Calculated properties

ScBi₂S₄Cl(010) slab [C2/m], slab thickness = 3.9 Å by hybrid DFT (HSE06) => mean NN distance 2.499 Å, slab thickness between the outermost nuclei 2.929 Å, closest atom–atom distance 2.420 Å
VNbO₄ [Cm], neutral vacant vanadium site (Va_V) (5-fold site), calculated in a cell of 36 atoms by DFT-PBEsol => average outward displacement of the defect's nearest neighbors 0.177 Å, largest displacement of a host atom 0.236 Å